Computed values

- SnSi4Ge5 (Cm), neutral Si vacancy (site 2 of 2), 30-atom cell: GGA-PBEsol avg. 1NN radial relaxation around the defect (+ outward, − inward) -0.352 Å, displacement d_max of the most displaced host atom 0.657 Å
- InAl₂As₂P (No. 156), neutral In_P defect, 54-atom cell: r²SCAN avg. 1NN radial relaxation around the defect (+ outward, − inward) 0.185 Å, displacement d_max of the most displaced host atom 0.355 Å